Crystal  Symmetry  Method  Result
triclinic GaPOS<sub>3</sub>  P1  r2SCAN meta-GGA  number of 4s electrons per gallium atom in filled states 0.9; centre of gravity of the occupied Ga 4s states with respect to the top of the valence band -7.54 eV; number of 4p electrons per gallium atom in filled states 1.1; centre of gravity of the occupied Ga 4p states with respect to the top of the valence band -3.99 eV; number of 3p electrons per phosphorus atom in filled states 1.6; centre of gravity of the occupied P 3p states with respect to the top of the valence band -5.23 eV
In3K2RbBr6  C2/m, monoclinic  r²SCAN+rVV10  number of 4p electrons per rubidium atom in filled states 6.0; centre of gravity of the occupied Rb 4p states with respect to the top of the valence band -10.13 eV; number of 3p electrons per potassium atom in filled states 6.0; centre of gravity of the occupied K 3p states with respect to the top of the valence band -12.86 eV; number of 5s electrons per indium atom in filled states 1.9; centre of gravity of the occupied In 5s states with respect to the top of the valence band -2.24 eV